Calculated properties

1. 2H-MoTe₂ in No. 194: r²SCAN+rVV10 rms displacement along one axis at 0 K (Mo) 0.034 Å, rms displacement along one axis at 0 K (Te) 0.035 Å
2. B2 YIr in Pm-3m: r2SCAN meta-GGA rms displacement along one axis at 0 K (Y) 0.036 Å, rms displacement along one axis at 0 K (Ir) 0.031 Å
3. monoclinic silver nickel manganese oxide (Ag₂NiMnO₄) in No. 10: r²SCAN+U rms displacement along one axis at 0 K (Ag) 0.039 Å, rms displacement along one axis at 0 K (Ni) 0.038 Å, rms displacement along one axis at 0 K (Mn) 0.035 Å, rms displacement along one axis at 0 K (O) 0.052 Å
4. monoclinic yttrium copper sulfide (YCuS₂) in No. 10: r2SCAN meta-GGA rms displacement along one axis at 0 K (Y) 0.039 Å, rms displacement along one axis at 0 K (Cu) 0.053 Å, rms displacement along one axis at 0 K (S) 0.050 Å
5. Ba2BiF8 in Imm2: r2SCAN meta-GGA rms displacement along one axis at 0 K (Ba) 0.038 Å, rms displacement along one axis at 0 K (Bi) 0.036 Å, rms displacement along one axis at 0 K (F) 0.070 Å
6. tetragonal copper iron selenide (CuFeSe₂) in No. 111: r2SCAN meta-GGA rms displacement along one axis at 0 K (Cu) 0.052 Å, rms displacement along one axis at 0 K (Fe) 0.047 Å, rms displacement along one axis at 0 K (Se) 0.044 Å
7. tetragonal sodium copper selenide (NaCuSe) in No. 129: r2SCAN meta-GGA rms displacement along one axis at 0 K (Na) 0.070 Å, rms displacement along one axis at 0 K (Cu) 0.065 Å, rms displacement along one axis at 0 K (Se) 0.046 Å
8. trigonal lead cadmium iodide (Pb₂CdI₆) in No. 162: r²SCAN+rVV10 rms displacement along one axis at 0 K (Pb) 0.044 Å, rms displacement along one axis at 0 K (Cd) 0.053 Å, rms displacement along one axis at 0 K (I) 0.049 Å
9. KBe2(BO3)F2 in R32: r2SCAN meta-GGA rms displacement along one axis at 0 K (K) 0.065 Å, rms displacement along one axis at 0 K (Be) 0.060 Å, rms displacement along one axis at 0 K (B) 0.054 Å, rms displacement along one axis at 0 K (O) 0.059 Å, rms displacement along one axis at 0 K (F) 0.072 Å
10. Ba4TeS3 in Cmmm: r²SCAN+rVV10 rms displacement along one axis at 0 K (Ba) 0.041 Å, rms displacement along one axis at 0 K (Te) 0.040 Å, rms displacement along one axis at 0 K (S) 0.059 Å
11. stannite Cu₂ZnSiSe₄: r2SCAN meta-GGA rms displacement along one axis at 0 K (Cu) 0.053 Å, rms displacement along one axis at 0 K (Zn) 0.049 Å, rms displacement along one axis at 0 K (Si) 0.048 Å, rms displacement along one axis at 0 K (Se) 0.042 Å
12. trigonal aluminum tin oxide (AlSnO₃) in No. 162: r2SCAN meta-GGA rms displacement along one axis at 0 K (Al) 0.043 Å, rms displacement along one axis at 0 K (Sn) 0.032 Å, rms displacement along one axis at 0 K (O) 0.053 Å
13. RuTa2O7F in Cmmm: r2SCAN meta-GGA rms displacement along one axis at 0 K (Ru) 0.030 Å, rms displacement along one axis at 0 K (Ta) 0.026 Å, rms displacement along one axis at 0 K (O) 0.056 Å, rms displacement along one axis at 0 K (F) 0.059 Å
14. Suzuki phase Li₆MgBr₈: r2SCAN meta-GGA rms displacement along one axis at 0 K (Li) 0.113 Å, rms displacement along one axis at 0 K (Mg) 0.063 Å, rms displacement along one axis at 0 K (Br) 0.051 Å
15. monoclinic gallium aluminum telluride (GaAl₂Te₃) in No. 12: r²SCAN+rVV10 rms displacement along one axis at 0 K (Ga) 0.048 Å, rms displacement along one axis at 0 K (Al) 0.056 Å, rms displacement along one axis at 0 K (Te) 0.042 Å
16. trigonal Sn₂Sb₂Te₅ in No. 164: r²SCAN+rVV10 rms displacement along one axis at 0 K (Sn) 0.045 Å, rms displacement along one axis at 0 K (Sb) 0.045 Å, rms displacement along one axis at 0 K (Te) 0.041 Å
17. orthorhombic CsHoSiS₄ in No. 19: r²SCAN+rVV10 rms displacement along one axis at 0 K (Cs) 0.051 Å, rms displacement along one axis at 0 K (Ho) 0.037 Å, rms displacement along one axis at 0 K (Si) 0.048 Å, rms displacement along one axis at 0 K (S) 0.054 Å
18. monoclinic Ag₂MgP₂S₆ in No. 15: r²SCAN+rVV10 rms displacement along one axis at 0 K (Ag) 0.056 Å, rms displacement along one axis at 0 K (Mg) 0.062 Å, rms displacement along one axis at 0 K (P) 0.047 Å, rms displacement along one axis at 0 K (S) 0.054 Å
19. MgHfO3 in R3c: r2SCAN meta-GGA rms displacement along one axis at 0 K (Mg) 0.049 Å, rms displacement along one axis at 0 K (Hf) 0.027 Å, rms displacement along one axis at 0 K (O) 0.052 Å
20. K4HgP2 in R-3m: r²SCAN+rVV10 rms displacement along one axis at 0 K (K) 0.069 Å, rms displacement along one axis at 0 K (Hg) 0.042 Å, rms displacement along one axis at 0 K (P) 0.062 Å
21. fluorite-type PtSn2 in Fm-3m: r2SCAN meta-GGA rms displacement along one axis at 0 K (Pt) 0.034 Å, rms displacement along one axis at 0 K (Sn) 0.037 Å
22. trigonal strontium copper zinc arsenide (Sr₃Cu₂Zn₂As₄) in No. 164: r2SCAN meta-GGA rms displacement along one axis at 0 K (Sr) 0.042 Å, rms displacement along one axis at 0 K (Cu) 0.047 Å, rms displacement along one axis at 0 K (Zn) 0.048 Å, rms displacement along one axis at 0 K (As) 0.042 Å
23. monoclinic CaTa₂O₃(PO₄)₂ in No. 15: r2SCAN meta-GGA rms displacement along one axis at 0 K (Ca) 0.049 Å, rms displacement along one axis at 0 K (Ta) 0.027 Å, rms displacement along one axis at 0 K (P) 0.038 Å, rms displacement along one axis at 0 K (O) 0.059 Å
24. monoclinic lanthanum scandium indium oxide (La₂ScInO₆) in No. 14: r2SCAN meta-GGA rms displacement along one axis at 0 K (La) 0.034 Å, rms displacement along one axis at 0 K (Sc) 0.039 Å, rms displacement along one axis at 0 K (In) 0.031 Å, rms displacement along one axis at 0 K (O) 0.059 Å
25. CaCu3Ga2Ta2O12 in Pn-3: r2SCAN meta-GGA rms displacement along one axis at 0 K (Ca) 0.051 Å, rms displacement along one axis at 0 K (Cu) 0.039 Å, rms displacement along one axis at 0 K (Ga) 0.035 Å, rms displacement along one axis at 0 K (Ta) 0.026 Å, rms displacement along one axis at 0 K (O) 0.053 Å
26. trigonal La₆MnGe₂S₁₄ in No. 143: r2SCAN meta-GGA rms displacement along one axis at 0 K (La) 0.037 Å, rms displacement along one axis at 0 K (Mn) 0.051 Å, rms displacement along one axis at 0 K (Ge) 0.040 Å, rms displacement along one axis at 0 K (S) 0.053 Å
27. ZnRuTeO6 in P42nm: r2SCAN meta-GGA rms displacement along one axis at 0 K (Zn) 0.040 Å, rms displacement along one axis at 0 K (Ru) 0.029 Å, rms displacement along one axis at 0 K (Te) 0.027 Å, rms displacement along one axis at 0 K (O) 0.053 Å
28. Ba7Ti2Ta4O21 in R-3m: r2SCAN meta-GGA rms displacement along one axis at 0 K (Ba) 0.035 Å, rms displacement along one axis at 0 K (Ti) 0.038 Å, rms displacement along one axis at 0 K (Ta) 0.027 Å, rms displacement along one axis at 0 K (O) 0.058 Å
29. monoclinic calcium lanthanum vanadium oxide (CaLa₂VO₆) in No. 14: r²SCAN+U rms displacement along one axis at 0 K (Ca) 0.043 Å, rms displacement along one axis at 0 K (La) 0.035 Å, rms displacement along one axis at 0 K (V) 0.037 Å, rms displacement along one axis at 0 K (O) 0.059 Å
30. trigonal barium copper zinc arsenide (Ba₃Cu₂Zn₂As₄) in No. 164: r²SCAN+rVV10 rms displacement along one axis at 0 K (Ba) 0.039 Å, rms displacement along one axis at 0 K (Cu) 0.048 Å, rms displacement along one axis at 0 K (Zn) 0.049 Å, rms displacement along one axis at 0 K (As) 0.042 Å
31. La2CrO6 in C2/c: r2SCAN meta-GGA rms displacement along one axis at 0 K (La) 0.034 Å, rms displacement along one axis at 0 K (Cr) 0.039 Å, rms displacement along one axis at 0 K (O) 0.064 Å
32. trigonal Ca₃Ga₃SbSi₂O₁₄ in No. 150: r2SCAN meta-GGA rms displacement along one axis at 0 K (Ca) 0.056 Å, rms displacement along one axis at 0 K (Ga) 0.038 Å, rms displacement along one axis at 0 K (Sb) 0.031 Å, rms displacement along one axis at 0 K (Si) 0.043 Å, rms displacement along one axis at 0 K (O) 0.060 Å